r²SCAN+rVV10 gives a parallel-plate capacitor of wurtzite-type GaN(0001) with both Ag(111) plates grounded (8 cation planes thick, fcc Ag strained to fit the film, abrupt single-domain model, at the interface that the polarization points away from) (remark: not checked against measurements) an interlayer spacing between the last cation layer of the film and the first electrode layer of 2.73 Å, an intralayer buckling of the electrode's 1st layer of 0.09 Å, a Bader charge per unit area of the electrode half nearer the interface of 3.08 e/nm², a mean Bader charge on the outermost nitrogen atoms of the film of -1.49 e and a furthest extent of the film's nitrogen beyond its last cation layer towards the electrode of 0.65 Å.